CdSnS2(11-20) slab in P63mc, no. 186, film thickness 9.9 Å
functional: HSE06
calculated direct band gap: 2.156 eV

PbClBr(110) slab in Pnma, no. 62, film thickness 7.8 Å
functional: LDA
calculated direct band gap: 3.200 eV

BiSbSeTe2 in R3m, no. 160
functional: HSE06
calculated direct band gap: 0.632 eV

AgBi2Se3Cl(010) slab in P21/m, no. 11, film thickness 10.2 Å
functional: PBEsol
calculated direct band gap: 1.028 eV